DFT results

Calculations on intermetallic PuGa (I4/mmm) (+0.75% uniaxial strain along [110]) with LDA (remark: doubtful: it relaxed to a cell whose proportions differ from the given one's by over 8%) yield a density of states within about 0.2 eV of the Fermi level of 1.926 states/eV per atom, a spin polarisation near the Fermi level of 59.26 %, a largest spin moment on one atom of 4.602 μB, an energy relative to the unstrained cell of 0.365 meV/atom and a uniaxial stress, positive in tension of 0.684 GPa. With SOGGA, we obtain for intermetallic PdAg₂CuIn₂ (P3m1) a density of states within about 0.2 eV of the Fermi level of 0.258 states/eV per atom. With SCAN, we obtain for NbC (P-6m2) a density of states within about 0.2 eV of the Fermi level of 0.800 states/eV per atom and a mean Fermi velocity of 3.683 10⁵ m/s. Calculations on Mg2ScZn (I4/mmm) with v2-sregTM yield a density of states within about 0.2 eV of the Fermi level of 0.449 states/eV per atom. With PBEsol, we obtain for intermetallic CoPtCu₅ (R3m) (+1.2% biaxial strain in the (0001) plane) a density of states within about 0.2 eV of the Fermi level of 0.540 states/eV per atom, a spin polarisation near the Fermi level of -36.73 %, a largest spin moment on one atom of 1.626 μB and a mean in-plane stress, positive in tension of 4.400 GPa. With HSE06, we obtain for Ba2WTiO6 (Fm-3m) a density of states within about 0.2 eV of the Fermi level of 0.249 states/eV per atom, a shear modulus (Hill average) of 102.1 GPa, a Young's modulus (Hill average) of 259.5 GPa, a Poisson's ratio (Hill average) of 0.270, a longitudinal speed of sound in a polycrystal of 6.459 km/s and a transverse speed of sound in a polycrystal of 3.624 km/s. With HSE06, we obtain for strontium phosphide (SrP) (P6₃/mmc) (started as NiAs type) a density of states within about 0.2 eV of the Fermi level of 0.781 states/eV per atom. Calculations on intermetallic TiZnSn (P6₃/mmc) with PBEsol yield a density of states within about 0.2 eV of the Fermi level of 0.863 states/eV per atom, a spin polarisation near the Fermi level of 25.13 % and a largest spin moment on one atom of 0.595 μB. Calculations on chromium carbide (CrC₂) (P6/mmm) (on the lattice of CrB2) with PBEsol+SOC yield a density of states within about 0.2 eV of the Fermi level of 0.631 states/eV per atom, a largest spin moment on one atom of 2.042 μB and a largest orbital moment on one atom, in size of 0.027 μB. With PBEsol, we obtain for intermetallic MnAlPb (P4/nmm) a density of states within about 0.2 eV of the Fermi level of 0.504 states/eV per atom, a spin polarisation near the Fermi level of 13.39 %, a shear modulus (Hill average) of 48.11 GPa, a Young's modulus (Hill average) of 120.0 GPa, an elastic constant C11 of 133.6 GPa and an elastic constant C12 of 65.44 GPa. Calculations on tantalum molybdenum carbide (TaMoC₂) (P6̄m2) (+4.5% shear strain between [0001] and [11-20]) with PBEsol yield a density of states within about 0.2 eV of the Fermi level of 0.506 states/eV per atom, a mean Fermi velocity of 3.744 10⁵ m/s, an energy relative to the unstrained cell of 11.83 meV/atom and a shear stress of 7.708 GPa. Calculations on intermetallic YLiGa (C2/m) with r2SCAN+rVV10 yield a density of states within about 0.2 eV of the Fermi level of 0.457 states/eV per atom.